{"compound": "Y3ZrPt12", "space_group": "#123", "method": "r²SCAN", "density [g/cm³]": 16.53, "energy above competing phases [meV/atom]": 1, "cohesive energy [eV/atom]": 6.45, "states at Fermi level [per eV per atom]": 0.59}
{"compound": "GaF", "space_group": "Pbcm", "method": "r²SCAN", "density [g/cm³]": 4.28, "cohesive energy [eV/atom]": 3.48}
{"compound": "BaLa7Zr6N14", "space_group": "#148", "method": "r²SCAN", "density [g/cm³]": 7.16, "cohesive energy [eV/atom]": 6.27, "states at Fermi level [per eV per atom]": 0.243}
{"compound": "TiPdSi", "space_group": "#62", "method": "r²SCAN", "density [g/cm³]": 6.87, "energy above competing phases [meV/atom]": -92, "cohesive energy [eV/atom]": 5.35, "states at Fermi level [per eV per atom]": 0.13}
{"compound": "Mo2BC (molybdenum borocarbide)", "space_group": "#63", "method": "r²SCAN", "density [g/cm³]": 8.63, "energy above competing phases [meV/atom]": 63, "cohesive energy [eV/atom]": 6.55, "states at Fermi level [per eV per atom]": 0.36, "experiment": "density = 8.74 g/cm³ (from unit cell)"}
{"compound": "Sc2CoAs", "space_group": "#59", "method": "r²SCAN", "density [g/cm³]": 4.84, "energy above competing phases [meV/atom]": 113, "cohesive energy [eV/atom]": 4.74, "states at Fermi level [per eV per atom]": 0.34}
{"compound": "cubic BaSnO3", "space_group": "Pm-3m", "method": "PBEsol", "density [g/cm³]": 7.21, "energy above competing phases [meV/atom]": -29, "experiment": "density = 7.23 g/cm³ (calculated from lattice parameter)"}
{"compound": "Bi8In3IrTa4O27S", "space_group": "#1", "method": "HSE06", "density [g/cm³]": 8.85}
{"compound": "Zr7As8", "space_group": "Fm-3m", "method": "r²SCAN", "density [g/cm³]": 6.42, "energy above competing phases [meV/atom]": 29, "cohesive energy [eV/atom]": 5.41, "states at Fermi level [per eV per atom]": 0.43}
{"compound": "Y2Zr7N10", "space_group": "#194", "method": "r²SCAN", "density [g/cm³]": 6.56, "energy above competing phases [meV/atom]": 120, "cohesive energy [eV/atom]": 6.87, "states at Fermi level [per eV per atom]": 0.38}
{"compound": "TiPd5Te", "space_group": "#123", "method": "r²SCAN", "density [g/cm³]": 9.80, "energy above competing phases [meV/atom]": 68, "cohesive energy [eV/atom]": 4.38, "states at Fermi level [per eV per atom]": 0.78}
{"compound": "Ba4Be4Ge19", "space_group": "#161", "method": "r²SCAN", "density [g/cm³]": 5.54, "cohesive energy [eV/atom]": 3.86}
{"compound": "NiPt17S36", "space_group": "#2", "method": "HSE06+D3", "density [g/cm³]": 7.76, "energy above competing phases [meV/atom]": 32}
{"compound": "K3ScTe3", "space_group": "#12", "method": "r2SCAN+rVV10", "density [g/cm³]": 3.16, "energy above competing phases [meV/atom]": 38, "cohesive energy [eV/atom]": 3.40}
{"compound": "Ta2Co3Ga", "space_group": "#194", "method": "r²SCAN", "density [g/cm³]": 12.40, "energy above competing phases [meV/atom]": 103, "cohesive energy [eV/atom]": 5.70, "states at Fermi level [per eV per atom]": 0.71}
{"compound": "YTc2", "space_group": "Fd-3m", "method": "r²SCAN", "density [g/cm³]": 8.58, "energy above competing phases [meV/atom]": 31, "cohesive energy [eV/atom]": 5.69, "states at Fermi level [per eV per atom]": 1.13}